Simulation summary

Cs6Tl3Ti3Br16Cl2 in I4mm, far pair by HSE06 hybrid DFT → computed energy gap between occupied and unoccupied states 2.663 eV, net spin magnetization integrated over the cell 3 μ_B, maximum spin magnetic moment on a single atom 0.912 μ_B
Pd8Au in I4/mmm, neutral Pd vacancy (next to 2 Au and 10 Pd), 27-atom cell by r2SCAN meta-GGA → electronic DOS in a window of about ±0.4 eV centered on the Fermi energy 1.571 states/eV per atom
Co$_4$PdNi in Amm2 by EAM (force field) → lowest ω$_{opt}$(Γ) (< 0 if imaginary) 84.54 cm^-1
CdI2-type SiS$_2$ in P-3m1, Nb dopant on a Si site (Nb$_{Si}$), 11.1% Nb by rVV10 (remark: doubtful: the moment doesn't fit the electron count, so bands are partly filled on this k-mesh) → net spin magnetization integrated over the cell 0.779 μ_B, maximum spin magnetic moment on a single atom 0.320 μ_B
Sr2HfPtO6 in C2/m, neutral O vacancy (4-fold site), 30-atom cell by r2SCAN meta-GGA → average outward breathing displacement of the defect's nearest neighbours -0.116 Å, displacement d$_{max}$ of the most displaced host atom 0.328 Å
famatinite Cu$_3$SbS$_4$, Bi dopant on a S site (Bi$_{S}$), 1 in 16 by r2SCAN meta-GGA → cell length a 5.407 Å, length of lattice vector c 10.90 Å, mean dopant-site bond length (CN = 4) 2.695 Å, volume change per atom 2.802 %
ScPt2In in P4/mmm, (110) surface, 17.0 Å film by DFT (PBEsol) → electronic DOS in a window of about ±0.2 eV centered on the Fermi energy 0.401 states/eV per atom
Ti$_3$Pt$_2$Zn in Pmma by optB86b-vdW (remark: doubtful) → maximum spin magnetic moment on a single atom 0.002 μ_B
Ni$_4$Si(1 1 0) in I4/m, 15.3 Å film by HSE06 hybrid DFT → electronic DOS in a window of about ±0.2 eV centered on the Fermi energy 0.486 states/eV per atom
Ti2Te2P in R-3m, sheet, 3 layers by r2SCAN+D3(BJ) → electronic DOS in a window of about ±0.2 eV centered on the Fermi energy 0.393 states/eV per atom
Mg3ZnSi4N8 in C2 by r2SCAN meta-GGA → direction-averaged hole mass m$_h$ (harmonic mean) 1.837 m0, alloy formation enthalpy from the I-42d parent compounds ZnSiN$_2$ and MgSiN$_2$ -1.701 meV per atom
Mg$_2$YAu in F-43m, Sc dopant on an Y site (Sc$_{Y}$), 1 in 8 by r2SCAN meta-GGA → ΔE$_{sub}$ 0.13 eV
Zr2VSi2 in P4/mbm by MACE-MPA-0 (machine-learned potential) → formation energy per atom -0.77 eV per atom
BaCN2 in R-3c, B substituting for C, 1 in 12 by mTASK → net spin magnetization integrated over the cell 1.005 μ_B, maximum spin magnetic moment on a single atom 0.397 μ_B
CuClI in P-1 by DFT-LDA → electronic DOS in a window of about ±0.2 eV centered on the Fermi energy 0.536 states/eV per atom
ordered Mg$_{0.25}$Hg$_{0.75}$Te in Pmn2$_1$, neutral Mg vacancy (V$_{Mg}$), 32-atom cell by HSE06 hybrid DFT → computed largest spacing between adjacent energy levels near the Fermi level 0.715 eV
Zr$_2$TiS$_4$Se$_2$ in Cm by r2SCAN+D3(BJ) → computed min. direct gap 0.728 eV
In$_4$GaAsSb$_4$ in R3m by HSE06 hybrid DFT → electronic DOS in a window of about ±0.2 eV centered on the Fermi energy 0.023 states/eV per atom
rutile SnO$_2$ in P4$_2$/mnm, Pd dopant on a Sn site (Pd$_{Sn}$), 6.25% Pd by DD-RSH-CAM → computed largest spacing between adjacent energy levels near the Fermi level 4.672 eV, computed energy gap between occupied and unoccupied states 4.672 eV; vs experiment: undoped SnO2 (rutile, P42/mnm): band gap = 3.7 eV (0 K)
Y$_2$Pt$_6$Si in R-3m by DFT (PBEsol) → K$_0$ 191 GPa
Ti$_3$Al in P6$_3$/mmc, neutral interstitial N atom (N$_{i}$), 24-atom cell, Al-rich by rev-vdW-DF2 (remark: doubtful: it includes the strain energy of another functional's geometry) → energy of formation -3.97 eV
Fe3PtNi2, (110) film, about 7 Å thick (on the ordered crystal's own axes), with W for the outermost Fe by HISS → net magnetic moment μ 0.56 μ_B/atom
ordered In$_{0.5}$Ga$_{0.5}$S in C2/m by MACE-MPA-0+D3(BJ) (machine-learned potential) → formation energy per atom -0.65 eV per atom
V$_4$Al$_3$(1 0 0) in I4/mmm, 7.8 Å film by HISS → electronic DOS in a window of about ±0.2 eV centered on the Fermi energy 0.448 states/eV per atom